Computed values

Formula, Symmetry, Case, Functional, Remark, Result
inward migration of O at the C54-TiSi₂(111) surface with Si termination, -, "axes a < b < c, the most weakly bound atom of an adsorbed layer of 4.4 O atoms/nm² (3 per cell), with the others left on the surface, from its most stable site up to 2.15 Å deep to that 2.15 to 4.3 Å deep", RPBE on rescaled rev-vdW-DF2 geometries, "not checked against measurements; the clean surface is partly reconstructed; metastable, as a structure with a displaced host atom lies lower; not the effective barrier, as the route passes a lower minimum that would trap the atom", "energy of the saddle point relative to the starting site, without zero-point energy 1.32 eV"
non-crystalline Al₂O₃ layer over a non-crystalline In₃GaZn₂O₈ underlayer, -, Ga atom (bonded to 4 O at 1.81 to 1.91 Å; 3.0 Å from the defect's centre; 2.1 Å into the amorphous In3GaZn2O8 from the interface) at an O vacancy (charge +2; 0.6 Å into the amorphous In3GaZn2O8 from the interface) in a stack, DFT-HSE06, one small model of the interface; includes a wider rearrangement of the stack; atoms move off their sites, q_IAO(Ga) in the ground state 1.06 e
CuAu-type InGaAs₂, -, "Sn-for-In substitution neighboring an In vacancy defect, chemically ordered alloy, most stable configuration at every charge state", DFT-r2SCAN, not checked against measurements, "Ω_rel for q = -2 with EF at the valence-band maximum -26.1 Å³; Ω_rel for q = -2 with EF at the conduction-band minimum -56.9 Å³; ∂E^f/∂ε_biax, (001) plane, tensile ε > 0, q = -2, EF = VBM 191 meV/%; lower limit over orientations of the formation energy vs. tensile strain slope, [100] uniaxial stress in the tetragonal setting, charge -2, Fermi energy at the valence band edge 93 meV/%; upper limit over orientations of the formation energy vs. tensile strain slope, [100] uniaxial stress in the tetragonal setting, charge -2, Fermi energy at the valence band edge 95 meV/%"
non-crystalline Al₂O₃ layer over a non-crystalline InGa₃Zn₂O₈ underlayer, -, Zn atom (bonded to 3 O at 1.98 to 2.23 Å and 1 Ga at 2.56 Å; 1.5 Å from the defect's centre; 6.5 Å into the amorphous InGa3Zn2O8 from the interface) at an O vacancy (charge 0; 6.5 Å into the amorphous InGa3Zn2O8 from the interface) in a stack, HSE06 ΔSCF, atoms' shifts narrowly missed their lab check; one small model of the interface, Zn 2p CLS vs. the same atom with the defect absent -0.29 eV
alpha-quartz SiO₂, "P3₂21, trigonal", "Ga-for-Si substitution neighboring the Na interstitial, charge +1, spin 1/2, about C1 symmetry, nucleus: Na with 6 O at 2.18 to 2.58 Å, part of the defect, 3.47 Å from the atom with the most spin", DD-PBE0 on HSE06 geometries, "HSE06, which gave the structure, may spread the hole too far", ²³Na quadrupolar coupling constant CQ -5.43 MHz; spin density integrated over the atom's Voronoi cell 0.000 electrons
amorphous Ga-Zn-O with Ga:Zn = 2:1, -, "Zn atom (bonded to 3 O; to 4 O without the defect; 3.68 Å from the defect) at interstitial H (charge -1; as a hydroxyl; nearest metals Ga at 2.5 Å, Zn at 2.5 Å, Zn at 2.5 Å, Ga at 3.0 Å and Ga at 3.0 Å)", HSE06 on r2SCAN geometries, such values missed their lab check; a learned potential made the glass; metals trap two of the electrons; includes a lasting rearrangement of the glass, electric quadrupole interaction constant C_Q(⁶⁷Zn) 52.0 MHz
a-InGaZnO₄ (cooling rate 270 K/ps), -, "In atom (bonded to 6 O; 3.84 Å from the defect) at interstitial H (charge +1; as a hydroxyl; nearest metals Ga at 2.4 Å, Zn at 2.5 Å, Ga at 3.2 Å, Ga at 3.3 Å and In at 3.4 Å)", DFT-r2SCAN, "such values missed their lab check, which had only other elements; a learned potential made the glass", ¹¹⁵In nuclear quadrupole coupling constant (C_Q) -179 MHz; ηQ 0.16
amorphous In-Ga-Zn oxide (In:Ga:Zn = 5:1:3), -, "O atom (bonded to 2 In and 2 Zn; 3.81 Å from the defect) at an O vacancy (charge +2; the missing O was bonded to 2 In and 2 Zn; nearest metals Zn at 1.8 Å, Zn at 2.0 Å, In at 2.4 Å, In at 2.4 Å and Ga at 3.1 Å)", HSE06 on r2SCAN geometries, "such values missed their lab check; a learned potential made the glass; includes a lasting rearrangement of the glass; the sign means little, as η is near 1", oxygen-17 quadrupolar coupling C_Q -2.46 MHz
reaction Co(tmeda)Cl2(g) + 5/2 Al(CH3)2Cl(g) → CoAl(s) + 3/2 AlCl3(g) + 9/2 C2H2(g) + 2 HCN(g) + 10 H2(g), -, tmeda: tetramethylethylenediamine, rev-vdW-DF2, "this method missed its lab check, putting depositions too far uphill", "electronic contribution to the reaction energy 15.46 eV; ΔG_rxn (200 °C, each gas at 1 bar) 4.05 eV; ΔG_rxn (300 °C, each gas at 1 bar) 2.19 eV; ΔG_rxn (400 °C, each gas at 1 bar) 0.30 eV"
gaseous NFCl2, -, name: dichlorofluoroamine, binary-encounter-Bethe (BEB) theory on Hartree-Fock orbitals with an ωB97M-V threshold, this method missed its lab check, σ_max (total electron-impact ionization) 8.25 Å²
H interstitial near the Si₃N₄–Si(111) interface, -, "4.1 Å into Si from interface 2, q=+1 bonding 2 Si, q=-1 bonding 1 Si, EF at VBM(Si), H₂ molecule reservoir", HISS, one site in one model; its depth differs with its charge; not checked against measurements, E_form(q = -1) 2.83 eV
ZrB₂, "P6/mmm, hexagonal", In-for-B substitution, optB86b-vdW on r2SCAN geometries, not checked against measurements; may not be converged with the cell's size, "defect formation energy of dissolved In, chemical potentials fixed by bulk In and bulk B 6.64 eV"
gas-phase protolysis Ir(CH2CHCHCH2)Cp + HCOOH → Ir(CH2CHCHCH2)(HCOO) + CpH, -, -, ωB97M-V//ωB97X-D3(BJ), -, Eckart tunneling correction factor for the highest transition state at 100 °C 3.8; Eckart tunneling correction factor for the highest transition state at 200 °C 2.3; Eckart tunneling correction factor for the highest transition state at 300 °C 1.8; Eckart tunneling correction factor for the highest transition state at 400 °C 1.5
a Si vacancy near the interface of SiO2 on 4H-SiC(1-100), -, "1.0 Å into the 4H-SiC from interface 1, at a site bonded to 3 C + 1 O", DFT-r2SCAN, one site in one model; one charge is only metastable; the defect moves or rebonds away from this site; includes a wider rearrangement of the stack; its rebonding leaves an atom further out short of a bond; not converged with the cell's size; the same calculation in HSE06 missed its lab check, thermodynamic transition level ε(-1/-2) relative to the 4H-SiC valence band maximum 3.38 eV
4H-SiC(0001̄) (top C atoms each bonded to one H) after replacing 12.2 H/nm² with Cl, -, 0.98 nm² supercell, RPBE//r2SCAN+rVV10, "a rebuilt layer, which a real surface needn't reach; on the hexagonally stacked one of this polytype's two terraces; r2SCAN+rVV10 missed its lab check on level shifts", "change in the vacuum level from the unmodified surface, with potentials aligned deep in the slab 2.65 eV"
anatase TiO₂(001) hydroxylated to 4.7 terminal OH groups/nm², -, "Si atom (in C7H18NSi, which has no bond to the surface; bonded to N and 3 C) of reacted trimethyl(pyrrolidino)silane (turned into C7H18NSi (with H from the slab, with no bond to the surface)), coverage 0.78 × 10¹⁴ cm⁻²", r2SCAN+rVV10, the real surface's full reconstruction is left out; other products may be lower, d_Si-N 1.84 Å; distance from Si to its nearest bonded C neighbour 1.85 Å; largest bonded Si–C distance 1.86 Å; vertical position with respect to the top non-H surface atom prior to adsorption 3.2 Å
slab of Ge(110) whose top-layer atoms are each capped with one H, -, "etch step (*Ge)Ge(OH)3 + H2O(g) + NH3(g) → *GeH + Ge(OH)4(g) + NH3(g) (H2O breaking the last Ge-Ge back bond, with NH3 as the proton's relay; once the site has reacted with 2 H2O), cell area 1.36 nm²", r2SCAN+rVV10, may include the relief of strain in an etched pit, "change in perpendicular dipole moment per cell from the starting surface to the end of the step (positive towards the vacuum, any evolved gas removed) -0.06 e Å"
a-CaMgSi₂O₆, -, "one triplet O2 molecule, site of lowest insertion energy in one supercell, nearest atom of the unperturbed glass 2.75 Å from its center, tightest contact O–Mg 2.72 Å, thermal motion neglected", r2SCAN+rVV10, a learned potential made the glass; the search can miss sites where the gas takes an electron or reacts, "ω_harm of the guest (highest mode, fixed host) 1630 cm⁻¹; 2nd highest harmonic frequency of the guest (host atoms fixed) 140 cm⁻¹; rigid-host harmonic frequency ω of guest mode 3 (in descending order of frequency) 120 cm⁻¹; 4th highest harmonic eigenfrequency of the guest with the glass immobilised 90 cm⁻¹; 5th highest harmonic eigenfrequency of the guest with the glass immobilised 70 cm⁻¹; 6th highest harmonic eigenfrequency of the guest with the glass immobilised 60 cm⁻¹"
a-La₂O₃/a-SiO₂ interface with a nearby oxygen vacancy, -, "2-coordinated site (all Si) in amorphous SiO₂, 4.6 Å away from interface 2", TASK, one site in one model; one charge is only metastable; the defect moves or rebonds away from this site; includes a wider rearrangement of the stack; not converged with the cell's size; an unsure charge correction; the same calculation in HSE06 missed its lab check, +2/+1 CTL referenced to the VBM of amorphous La₂O₃ 6.27 eV
gaseous OAc, -, name: the neutral radical of the acetato ligand, binary-encounter-Bethe (BEB) theory on G0W0 levels//ωB97X-D3(BJ), not checked against measurements, total ionization cross section at an incident electron energy of 12 eV 0.0232 Å²; total ionization cross section at an incident electron energy of 15 eV 0.383 Å²; total ionization cross section at an incident electron energy of 20 eV 1.70 Å²; total ionization cross section at an incident electron energy of 30 eV 4.12 Å²; total ionization cross section at an incident electron energy of 50 eV 6.51 Å²; total ionization cross section at an incident electron energy of 70 eV 7.30 Å²
TaSi₂, "P6₂22, hexagonal", "Cl interstitial, ground-state site, Cl source: HCl, by-product: H₂", RPBE on rescaled r2SCAN geometries, not checked against measurements, heat of solution without zero-point correction 7.59 eV; ΔE_sol (with r2SCAN ZPE correction) 7.61 eV
aqueous-phase oxidation of SiF₃-Ge(GeH₃)₃ (a model cluster for SiGe) with H₂O₂ at the Si-Ge bond, -, "stepwise oxidation mechanism, 3 additional explicit waters, etchant concentration 1 mol/L", LC-ωPBE-D3(BJ)/SMD//B3LYP-D4, this method missed its lab check; ωB97M-V's barriers for Ge and SiGe are far above those from measured etch rates, Gibbs free energy of activation ΔG‡ at 25 °C for the greatest climb from the reactants or any previously reached minimum 87.1 kJ/mol; decadic logarithm of the Eyring–Polanyi rate per bond in s⁻¹ at 25 °C with etchant at 1 mol dm⁻³ -2.5
rocksalt-structured ZnO with 4.17% of its cation sites taken by Li and 4.17% by B, -, "fully relaxed, single Zn₄₄Li₂B₂O₄₈ SQS", HSE06 on r2SCAN+rVV10 geometries, not checked against measurements, "valence-band maximum relative to that of the wurtzite phase, aligned at the anions -0.07 eV; ΔEc relative to wurtzite (anion-aligned) 0.24 eV"
α-Al2O3, R-3c, "Mg on Al's site next to interstitial Cu, charge +1, spin 1/2, about C1 symmetry, nucleus: O with 4 Al at 1.91 to 2.11 Å and 1 Cu at 1.96 Å, 1.96 Å from the atom with the most spin", DFT-HSE06, -, oxygen-17 hyperfine interaction tensor eigenvalue closest to zero -17.5 MHz; oxygen-17 hyperfine interaction tensor eigenvalue with the middle absolute value -17.5 MHz; oxygen-17 hyperfine interaction tensor eigenvalue farthest from zero -56.7 MHz; core-polarisation term of the isotropic ¹⁷O HFCC 9.93 MHz